LiCoGe2 [Cmcm] by r2SCAN -> magnetic moment 0.00 μB/atom
NiPtO3 [R-3] by r2SCAN -> calculated E_gap 1.96 eV
Rb2TiTaTe6 [P2/c] by PBEsol -> magnetic moment 0.00 μB/atom
PdTiF8 [C2], compare: unasked by BEEF-vdW -> BEEF-vdW formation energy -2.339 eV atom⁻¹, BEEF-vdW ensemble standard deviation of the formation energy 0.200 eV atom⁻¹